Simulation summary

Task: estimate the r²SCAN+rVV10 result for rhombohedral Na₂Sr₃NdCuZn₄Si₅ [R3m].
Answer: incompressibility 47 GPa

Task: estimate the r²SCAN+U result for delafossite CuRhO₂ [R3̄m].
Answer: incompressibility 180 GPa

Q: What does r2SCAN meta-GGA give for orthorhombic SmCoGe₂ [Cmcm]?
A: The incompressibility is 113 GPa.

Task: estimate the r²SCAN+rVV10 result for PtSnTe [Pca21].
Answer: incompressibility 112 GPa

Task: estimate the r2SCAN meta-GGA result for tetragonal BaSrTh₂Sc₄Pt₂Ge₂N₂ [P4/nmm].
Answer: incompressibility 69 GPa

Task: estimate the r2SCAN meta-GGA result for Ca2MgPd2 [Immm].
Answer: incompressibility 59 GPa

Q: What does r²SCAN+D4 give for monoclinic TaSe₃ [P2₁/m]?
A: The incompressibility is 44 GPa.

Task: estimate the r2SCAN meta-GGA result for SrCa(O2)(OH)2 [C2/m].
Answer: incompressibility 42 GPa

Q: What does r²SCAN+U+rVV10 give for monoclinic V₂OF₈ [Cc]?
A: The incompressibility is 23 GPa.

Q: What does r²SCAN+rVV10 give for cubic Mg₁₂Zn₃RhTe₁₆ [I4̄3m]?
A: The incompressibility is 42 GPa.

Task: estimate the r²SCAN+U+rVV10 result for Ni₂SiO₄ spinel.
Answer: incompressibility 230 GPa
Experiment gives it a bulk modulus of 214 GPa (spinel, powder, static compression XRD).

Q: What does r2SCAN meta-GGA give for monoclinic ScZrAl₁₉B₄₂ [Pm]?
A: The incompressibility is 192 GPa.

Task: estimate the r2SCAN meta-GGA result for orthorhombic OsBeSi [Ama2].
Answer: incompressibility 257 GPa

Q: What does r²SCAN+U give for hexagonal KNi₂AlO₆ [P6₃/m]?
A: The incompressibility is 76 GPa.

Q: What does r2SCAN meta-GGA give for tetragonal KBa₃Sr₄Ir₄Ta₄O₂₄ [P4̄2m]?
A: The incompressibility is 195 GPa.

Q: What does r2SCAN meta-GGA give for monoclinic Ca₄Ga₇AlO₁₆ [P2₁]?
A: The incompressibility is 91 GPa.

Task: estimate the r²SCAN+rVV10 result for orthorhombic Ge₂ON₂ [Cmc2₁].
Answer: incompressibility 80 GPa

Task: estimate the r2SCAN meta-GGA result for trigonal Ba₃Ga₃Ge₂NbO₁₄ [P321].
Answer: incompressibility 96 GPa

Task: estimate the r2SCAN meta-GGA result for cubic HfPd₂Zn [Fm3̄m].
Answer: incompressibility 165 GPa

Task: estimate the r2SCAN meta-GGA result for orthorhombic Mo₂TcGe₃Si₃ [P2₁2₁2₁].
Answer: incompressibility 189 GPa

Task: estimate the r2SCAN meta-GGA result for trigonal CaY₁₁Rh₆Pt₃₀ [P3̄m1].
Answer: incompressibility 181 GPa

Task: estimate the r2SCAN meta-GGA result for monoclinic AlB₂P₃ [Cc].
Answer: incompressibility 131 GPa

Q: What does r2SCAN meta-GGA give for monoclinic BeInSiN₃ [Cc]?
A: The incompressibility is 194 GPa.

Q: What does r2SCAN meta-GGA give for Ti25Pd27Sn26 [R3]?
A: The incompressibility is 130 GPa.

Task: estimate the r²SCAN+D4 result for triclinic Nb₂TeBr₃ [P1̄].
Answer: incompressibility 29 GPa

Task: estimate the r2SCAN meta-GGA result for triclinic Sc₆Nb₃C₈ [P1].
Answer: incompressibility 168 GPa

Q: What does r2SCAN meta-GGA give for Cu2BeGeS4 [I-42m]?
A: The incompressibility is 89 GPa.

Q: What does r²SCAN+rVV10 give for chalcopyrite CuBSe₂?
A: The incompressibility is 101 GPa.

Q: What does r2SCAN meta-GGA give for triclinic K₃Co₂TaN₄ [P1̄]?
A: The incompressibility is 41 GPa.

Q: What does r²SCAN+rVV10 give for triclinic GaV₅F₂₄ [P1̄]?
A: The incompressibility is 26 GPa.

Task: estimate the r2SCAN meta-GGA result for hexagonal Cr₃B₅ [P6̄2m].
Answer: incompressibility 299 GPa

Task: estimate the r2SCAN meta-GGA result for trigonal Ra₂Zr₆N₉ [P3̄1m].
Answer: incompressibility 149 GPa